Computed values

BaZrO3 (Imma), Ta substituting for Zr, 1 in 8
functional: HSE06
remark: doubtful
net spin moment of the cell: 0.000 μB
largest spin moment on one atom: 0.000 μB

YHfCo₄ intermetallic (F4̄3m, cubic), lutetium incorporated on the yttrium sublattice, 1 of 4 replaced
functional: r²SCAN
remark: doubtful: two programs disagree under PBEsol
net spin moment of the cell: 15.26 μB

Cs2NaInH6 (Fm-3m), Sr substituting for Cs, 1 in 8
functional: vdW-DF2
remark: doubtful
net spin moment of the cell: 0.001 μB
largest spin moment on one atom: 0.000 μB

cubic CaSiO3 perovskite (Pm-3m), Re substituting for Si, 1 in 8
functional: r2SCAN+D3(BJ)-ATM
net spin moment of the cell: 3 μB
largest spin moment on one atom: 1.546 μB

pseudo-hollandite TlCr₅Se₈, neutral thallium self-interstitial, supercell size: 28 atoms
functional: r²SCAN
net spin moment of the cell: 31 μB
largest spin moment on one atom: 3.174 μB

chalcopyrite AgAlS₂, sodium incorporated on the aluminum sublattice, 1 of 8 replaced
functional: r²SCAN
net spin moment of the cell: 2 μB
largest spin moment on one atom: 0.154 μB

ilmenite-type ZnTiO₃ (R3̄, rhombohedral), iridium incorporated on the zinc sublattice, 1 of 14 replaced
functional: PBEsol
net spin moment of the cell: 1 μB
largest spin moment on one atom: 0.094 μB

monoclinic Ba₂TiO₄, iron incorporated on the titanium sublattice, 1 of 4 replaced
functional: r²SCAN
net spin moment of the cell: 4 μB
largest spin moment on one atom: 2.930 μB